First-principles data

PBEsol run on Ir₂Mg₂Sr, (100)-oriented slab, approximately 11 Å thick, indexed in the ordered unit cell, with Rh on the outermost Ir sites finished: electron work function = 3.73 eV
r2SCAN run on ordered CaIrGe₀.₅Si₀.₅ (P4mm) finished: a-axis length = 4.148 Å, c-axis length = 6.954 Å
SCAN run on LiC₂HO₂(010) surface (P-1), 14.1 Å thick finished: ionization potential = 6.68 eV
r2SCAN run on ordered Mg₀.₅Cd₀.₅Te (Pmm2), point defect Bi_Te (site 6 of 6), 16.7% Bi-doped (remark: doubtful) finished: total spin moment per cell = 0.333 μ_B, maximum spin magnetic moment on a single atom = 0.131 μ_B
r2SCAN+SOC run on ordered Rb₀.₅Na₀.₅PbAs (P3m1), point defect Sb_Pb (site 2 of 2), 1 out of 8 (remark: doubtful) finished: substitutional energy = 0.51 eV
PBEsol run on Al₄CuTi₂ (R3m) (remark: without LO-TO splitting) finished: highest-frequency Γ mode without LO–TO splitting = 334 1/cm
mBEEF run on LaMgSn (P4/nmm), neutral point defect Vac_La, 24-atom simulation cell, with respect to the elemental phases (remark: doubtful: it includes the strain energy of another functional's geometry) finished: ΔEf = 2.18 eV
WC run on ordered Ga₀.₅Al₀.₅Bi (R3m), neutral point defect Vac_Ga, calculated in a cell of 28 atoms finished: electronic DOS in a window of about ±0.4 eV centered on the Fermi energy = 0.325 states/eV per atom